DFT results

| Compound | System | Method | Remark | Result |
|---|---|---|---|---|
| MeCpH adsorbed on Ir(100) | MeCpH: 1-methylcyclopentadiene | rev-vdW-DF2 | this method missed its lab check | E_ads (negative if bound) -3.09 eV; ΔE_form (ref. CH4(g) and H2(g)) 3.38 eV |
| Cu(acac)2 adsorbed on Al-terminated θ-CuAl2(001) precovered with 1.6 CH3CH(CH2)CH3 per nm² | 1.83 nm² cell, acac: acetylacetonate | RPBE//rev-vdW-DF2 | the same calculation in rev-vdW-DF2 missed its lab check on clean surfaces; the surface itself rearranges; a bond is so stretched that an adsorbate may be little more than its pieces; the layer rearranges into a lower form than its reference; an adsorbed state may be short-lived; it may split as it lands | E_ads (negative if bound) -2.08 eV |
| SiH3(NMe2) adsorbed on GaAs(100)-(2×2), ending in As-S pairs | coverage 0.78 per nm², intact | r2SCAN+rVV10 | not checked against measurements | adsorption energy E_ads (negative = exothermic) -0.54 eV |
| HCOOH on Rh(211) in the presence of preadsorbed EtCp (1.7 ligands/nm²) | A = 1.78 nm² | rev-vdW-DF2 | this method missed its lab check on clean surfaces | E_ads (negative if bound) -1.00 eV |